Computed values

Crystal; Symmetry; Case; Theory; Remark; Result
rutile SnO2; #136; vacancy-antimony pair (Vac_Sn–Sb_Sn), charge -2, spin 1/2, about C1 symmetry, nucleus: Sn with 6 O at 2.02 to 2.08 Å, 2.06 Å from the atom with the most spin; hybrid DFT (HSE06); not fully relaxed; "net spin within the atom's Voronoi cell -0.007 electrons; PAW-sphere s spin population of the atom -0.006 electrons; l = 1 component of the spin population in the atom's PAW sphere -0.008 electrons; atomic f spin population ρ_f (PAW sphere) 0.003 electrons"
removal of NO from gaseous Co(CO)2(NO)(OH2) to leave Co(CO)2(OH2); -; -; CCSD(T)//ωB97X-D3(BJ); "not checked against measurements; some of this molecule's thresholds have a large triples correction; spin-contaminated"; ΔE_diss(0 K) 2.12 eV
α-cristobalite SiO2(101) surface with 4.9 single silanol groups/nm²; -; "reaction Si-O-H* + SiH3(NiPr2) → Si-O-SiH3* + HNiPr2 (next cycle's ligand exchange; following O-H* + SiCl4 → O-SiCl3* + HCl and then O-SiCl3* + H2O → O-SiCl2(OH)* + HCl and then O-SiCl2(OH)* + H2O → O-SiCl(OH)2* + HCl and then O-SiCl(OH)2* + H2O → O-Si(OH)3* + HCl; the grafted Si is bonded to one O of the surface), calculated in a cell of 1.63 square nanometers"; r2SCAN+rVV10; "the saddle covers only part of the step; charges from the smooth valence density"; "atoms-in-molecules (Bader) charge on the reacting silicon in the activated complex 2.69 e; atoms-in-molecules (Bader) charge on the reacting nitrogen in the activated complex -1.39 e"
amorphous InGaZnO_x (In/Ga/Zn molar ratio 3/2/1); -; "O atom (bonded to 1 In and 2 Ga; 1.69 Å from the defect) at interstitial H (charge +1; as a hydroxyl; nearest metals Ga at 2.5 Å, In at 2.6 Å, Ga at 2.6 Å, In at 2.7 Å and In at 2.8 Å)"; DFT (r2SCAN); "not checked against measurements; a learned potential made the glass; without the cell's charged background, about 0.2 eV higher per unit of positive charge; with the core hole its sign may differ"; "initial-state ΔBE(O 1s) vs. the O mean in the defect-free film -0.09 eV; O 1s binding energy shift in the initial-state approximation, relative to the same atom without the defect -0.04 eV"
(0001)-oriented beta-Si3N4 with surface concentrations of 6.0 NH2/nm2 and 6.0 NH/nm2; -; "reaction N-SiH(NMe2)2* + N → N-SiH(NMe2)(NMeCH2)* + NH (hydrogen abstraction by a radical; following N-H* + SiH(NMe2)3 → N-SiH(NMe2)2* + HNMe2; the grafted Si is bonded to one NH of the surface), calculated in a cell of 1.50 square nanometers"; r2SCAN+rVV10; no other adsorption site was searched; ΔE_ZPE for reactant adsorption before reaction 0.02 eV
gas-phase ion-pair formation e⁻ + InCl2(NMe2) → InCl2⁻ + NMe2⁺ (rearranged) + e⁻; -; -; B2GP-PLYP-D3(BJ)//ωB97X-D3(BJ); not checked against measurements; 0 K thermochemical threshold energy 4.79 eV
HfHCl2* → HfHCl* + Cl* on Hf/N-terminated HfN(100); -; -; rev-vdW-DF2; -; "TS Hf···Cl distance (bond cleavage) 3.41 Å; magnitude of the imaginary frequency at the transition state in the rigid-slab approximation 68 cm-1; net adsorbate charge at the transition state from Bader analysis -0.92 e; zero-point vibrational energy correction to the forward reaction barrier -0.01 eV"
the aqueous equilibrium [Ge(C2H3O2)(OH)4]⁻ + C2H4O2 ⇌ [Ge(C2H3O2)2(OH)3]⁻ + H2O; -; ligand, in any protonation state: acetate; ωB97M-V/SMD//B3LYP-D4 with 12 explicit outer waters; not checked against measurements, and ωB97M-V/SMD's mean absolute error on binding constants is 2.5 log units; "log_10 K (25 °C) 1.0; standard reaction Gibbs energy at 25 °C -5.8 kJ mol⁻¹"
gaseous GaHMe; -; name: hydrido(methyl)gallium; binary-encounter-Bethe (BEB) theory on G0W0 levels//ωB97X-D3(BJ); not checked against measurements; "total electron impact ionisation cross-section at 50 eV 7.13 Å²; total electron impact ionisation cross-section at 70 eV 7.35 Å²; total electron impact ionisation cross-section at 100 eV 7.04 Å²; total electron impact ionisation cross-section at 200 eV 5.62 Å²; total electron impact ionisation cross-section at 500 eV 3.47 Å²; total electron impact ionisation cross-section at 1000 eV 2.19 Å²"
Ga2O3 in the amorphous phase; -; "O atom (bonded to 3 Ga; 3.65 Å from the defect) at an O vacancy (charge 0; the missing O was bonded to 3 Ga; nearest metals Ga at 1.7 Å, Ga at 1.7 Å, Ga at 2.1 Å, Ga at 3.1 Å and Ga at 3.2 Å)"; DFT (r2SCAN); "not checked against measurements; a learned potential made the glass; with the core hole its sign may differ"; "initial-state ΔBE(O 1s) vs. the O mean in the defect-free film -0.47 eV; O 1s binding energy shift in the initial-state approximation, relative to the same atom without the defect -0.07 eV"
adsorbate-free Co (0001) facet; -; "Cl atom (in ClHSi; bonded to Si) of reacted SiH3Cl (split into ClH2Si (on Co) and H (on Co)), surface coverage 1.19 nm⁻²"; PBEsol ΔSCF on r2SCAN+rVV10 geometries; "not checked against measurements; other products may be lower"; Cl 2p3/2 BE shift (after adding the work function of the surface without adsorbates, reference: Cl attached to Si in SiH3Cl vapor) -1.80 eV
zinc-blende ZnS; F-43m; Ge on S's site, in the growth that favours it most, with chemical potentials relative to the elements of 0 eV for Ge and -1.97 eV for S; r2SCAN with HSE06 band edges + a polaron self-interaction correction; not checked against measurements; defect formation energy ΔH_D,q (q = -1, E_F = E_V) 4.53 eV
reaction SiF3(Si(GeH3)3) + H2O2 → SiF3(OSi(GeH3)3) + H2O in aqueous solution; -; undissociated species, c = 1 mol/L, pure H2O as implicit solvent only; r2SCAN-D4/SMD//B3LYP-D4; checked against only a few measurements; Δ_rG(25 °C) -491.7 kJ mol⁻¹
the aqueous cleavage of the In-N bond of In(OH)2(H2O)-NHIn(OH)2(H2O) (a cluster model of InN) by OH⁻; -; 3 further explicit waters, etchant at 1 mol/L, hydrolysis; ωB97M-V/SMD//B3LYP-D4; "this method missed its lab check; includes the metal's uptake of water; the metal may hold too few waters; forms with a further bridge, which can be much lower, were left out"; "relative Gibbs energy of the pre-reactive complex (25 °C, separated reactants as zero) -57.3 kJ mol⁻¹; relative free energy of the transition state with respect to the separated reactants, In-N scission and H transfer at 25 °C 3.5 kJ mol⁻¹; relative Gibbs energy of the post-reaction complex (25 °C, separated reactants as zero) -67.5 kJ mol⁻¹"
ordered Hf0.5Zr0.5O2; #7; tantalum-lanthanum pair (Ta_Hf–La_Hf), polar orthorhombic phase, Hf and Zr in alternate (001) planes, charge +1, spin 1/2, about C1 symmetry, nucleus: Zr with 7 O at 2.03 to 2.29 Å, 4.03 Å from the atom with the most spin; PBEsol on HSE06 geometries; a lower, rearranged state exists; "e²qQ/h (⁹¹Zr) 23.4 MHz; net spin within the atom's Voronoi cell 0.008 electrons"
Mo/Al(111) (single adatom, 1.5% biaxial compression); -; -; RPBE; "not checked against measurements; functionals disagree on its spin"; "minimum activation energy for surface diffusion by hopping 0.158 eV; E_exch, barrier for swapping with a top-layer atom 0.512 eV"
Rh(111) (clean surface); -; ordered monolayer of the alcohol C10H5F17O (R-OH → RO* + ½ H2, R = 1H,1H,2H,2H-perfluorodecyl), areal density 3.22 nm⁻², 2-molecule supercell; r2SCAN+rVV10 on rev-vdW-DF2 geometries; not checked against measurements; "per-molecule reaction energy ΔE_r (from the uncoated surface and gaseous reactant, ΔE_r < 0 favorable) -1.26 eV; work function of the surface without the monolayer 5.24 eV"
interstitial C near the interface of Al2O3 on 4H-SiC(0001); -; 3.1 Å into the amorphous Al2O3 from interface 1, the Si face, (0001), of 4H-SiC against Al2O3, bonded to 1 Al + 2 O at charge +2, bonded to 4 Al at charge -4; HISS; "one site in one model; a metastable level in HSE06; the same calculation in HSE06 missed its lab check"; trap energy E_T − E_V for the 0/-1 transition, with E_V of 4H-SiC 2.13 eV
tetragonal (P42/nmc) HfO2:Sc,H with Sc at a cation-site fraction of 6.25% and H at an anion-site fraction of 3.12%; -; zero stress, one Hf30Sc2O62H2 special quasirandom structure (SQS); r2SCAN+rVV10; -; volume/cation 32.90 Å3
pristine p(2×2)-reconstructed Si(100) with buckled dimers; -; "surface Si atom (bonded to 3 Si, and to C of the adsorbate; 0.3 Å below the adsorbate-free surface's top heavy atom) beside intact adsorbed Pt(MeCp)Me3, surface coverage 0.85 nm⁻²"; r2SCAN ΔSCF on r2SCAN+rVV10 geometries; "its lab check passed, but had no case like this; partly dissociated, with a bond stretched by over 18%; at best metastable, as a reacted form is lower"; "Si 2p3/2 binding energy (referenced to the vacuum level of the adsorbate-free surface, calibrated to one measured line) 104.44 eV; XPS chemical shift of Si 2p3/2 from the substrate component 0.19 eV; initial-state contribution to the Si 2p3/2 core-level shift relative to the substrate peak 0.08 eV; relaxation contribution to the Si 2p3/2 chemical shift with respect to the substrate peak 0.11 eV"
C-doped GaP (F-43m, 7.7×10²⁰ cm⁻³, 3.12% of P sites substituted); -; periodic arrangement of neutral dopant atoms, cell size and shape as in the undoped r2SCAN bulk; DFT (r2SCAN); not checked against measurements; spin-orbit correction to the Fermi level's depth below the valence band maximum of the undoped host with rigid bands at the same hole density 0.026 eV
bixbyite In2O3; -; nitrogen-gallium pair (N_O–Ga_In), charge +3, spin 1, on the In site with 6 O at a mean 2.19 Å, about C1 symmetry, nucleus: O with 1 N at 1.25 Å and 2 In at 2.44 to 2.48 Å, 1.25 Å from the atom with the most spin; hybrid DFT (HSE06); the ground state is unsure; "principal component of A(¹⁷O) with the smallest absolute value 28.2 MHz; ¹⁷O principal hyperfine coupling constant (middle by magnitude) -42.1 MHz; ¹⁷O HFC principal value A_ii (greatest in magnitude) -70.6 MHz; core-polarization contribution to the ¹⁷O isotropic hyperfine coupling constant 45.9 MHz"
ruthenium (10-10) surface, bare before adsorption, with 13.1 × 10¹⁴ Cl atoms/cm² adsorbed; -; reaction Cl(g) → Cl(surface), simulation cell with a 0.92 nm² cross-section parallel to the surface; RPBE//r2SCAN+rVV10; "r2SCAN+rVV10 missed its lab check; a rebuilt layer, which a real surface needn't reach; r2SCAN+rVV10's magnetism here may be an artefact"; mean energy of reaction for building up this coverage from zero -2.56 eV
clean α-Al2O3(0001) surface; -; ligand transfer O* + TiF4 → O-TiF3* + F*, which hands F to a top Al atom (originally bonded to 3 O), simulation cell with a 1.37 nm² cross-section parallel to the surface; ωB97M-V//r2SCAN+rVV10; not checked against measurements; "E_ads of the reactant prior to reaction (more negative = stronger binding) -4.33 eV; reaction energy referenced to the separated reactants -4.37 eV"